We ran rVV10 on PbSi₂CGe₂ [P3m1, No. 156] (-1.6% (0001) biaxial strain) and found that its a-axis length is 3.224 Å, its lattice parameter c is 12.79 Å, its D_calc is 6.068 g/cm³, its nearest-neighbor distance averaged over all atoms is 2.298 Å, its minimum first-shell distance around Ge is 2.440 Å and its distance from germanium to the furthest atom in its first coordination sphere is 2.578 Å.